Simulation summary

Calculations on the etch step PF3(g) → F (on 1 Ge) + PF2 (on 1 O) (PF3 breaking its P-F bond) on bare rutile GeO2(110) (1.07 nm² cell) with RPBE//r2SCAN+rVV10 (remark: not checked against measurements; sensitive to the slab's thickness) yield an activation barrier (from the adsorbed state) of 0.72 eV, a transition-state energy (relative to the separated reactants) of 0.94 eV, a reverse barrier of 1.28 eV and an overall barrier (largest rise from any state to a later one) of 0.94 eV.
With r2SCAN, we obtain for an O atom (bonded to 1 Ga and 3 Zn; 3.02 Å from the defect) at an O vacancy holding one H (charge -1; as H on metal; the missing O was bonded to 2 In, 1 Ga and 1 Zn; nearest metals In at 2.0 Å, In at 2.2 Å, Zn at 2.5 Å, Ga at 3.0 Å and Zn at 3.1 Å) in amorphous mixed oxide of indium, gallium and zinc in the atomic proportions 2:1:3 (remark: such values missed their lab check; a learned potential made the glass; metals trap two of the electrons, and in HSE06 such forms are almost never as stable as charge +1) a quadrupole coupling C_Q of ¹⁷O of 4.18 MHz and a field-gradient asymmetry η of 0.86.